Calculated properties

According to PBEsol on r2SCAN+rVV10 geometries, Mg in place of Al at the 180° domain wall on (21-30) in wurtzite AlN (an IDB* with a kink every 2½ cells, whose step moves those kinks, at +4% biaxial strain across the polar axis, charge -1, one defect per 83 Å² of wall) (remark: not checked against measurements; uncorrected for its images' field, which can attract the wall) has a domain-wall binding energy of the defect (positive = bound) of 0.125 eV and a magnitude of the energy change of the defect from one domain to the other of 0.000 eV. According to HSE06 on r2SCAN+rVV10 geometries, an associated pair of B-on-Al and Sc-on-Al defects in wurtzite AlN, located at the 180° domain wall with wall plane (11-20) (armchair inversion DW, two-site defect carrying charge 0 at (0.333, 0.667, 0) and (-0.333, 0.333, -0.5) in the high-symmetry nonpolar cell, 1 per 107 Å² of DW) (remark: not checked against measurements) has a domain-wall binding energy of the defect (positive = bound) of 0.106 eV and a magnitude of the energy change of the defect from one domain to the other of 0.092 eV. According to LDA on r2SCAN+rVV10 geometries, C replacing N at the 180° (10-10) DW in wurtzite-phase AlN (zigzag polarity inversion boundary (IDB*), +2% biaxial strain normal to [0001], defect charge -1 e, one defect for every 93 Å² of boundary) (remark: not checked against measurements; uncorrected for its images' field, which can attract the wall) has a domain-wall binding energy of the defect (positive = bound) of 0.027 eV and a magnitude of the energy change of the defect from one domain to the other of 0.000 eV. According to LDA on r2SCAN+rVV10 geometries, an Y_Hf + V_O complex at the (010)-plane 180° domain wall in Pca2₁ orthorhombic HfO2 (tetragonal distortion in antiphase across a Pbca-like boundary, polar layers not offset, net charge +1, pair at nonpolar parent coordinates (0, 0, 0) and (0.25, -0.25, 0.25), O site of coordination number 3, 53 Å² of boundary per pair) (remark: not checked against measurements; uncorrected for its images' field, which can attract the wall) has a domain-wall binding energy of the defect (positive = bound) of -0.029 eV and a magnitude of the energy change of the defect from one domain to the other of 0.205 eV.